crystal & space group & case & theory & IP [eV] \\
\hline
AgNiO2 & C2/c & (001) surface, 9.9 Å film & hybrid DFT (HSE06) & 5.71 \\
La5As4Bi & I4/mmm & (110) surface, 9.3 Å film & DFT (r2SCAN) & 3.73 \\
LaZrSbO6 & P312 & (11-20) slab, 10.8 Å film & hybrid DFT (HSE06) & 7.78 \\
KYTe2 & R-3m & (10-10) slab, 5.1 Å film & sX-LDA & 4.34 \\